First-principles data

Formula; System; Functional; Remark; Shortest bond from the adsorbed Sb to the surface's As [Å]
clean c(4×4)β-reconstructed AlAs(001) surface; reaction Sb2(g) → Sb2* (adsorption of a growth species), slab area 1.28 nm² per cell; r2SCAN+rVV10; "a bond of the slab itself opens; includes a rearrangement of the surface"; 2.63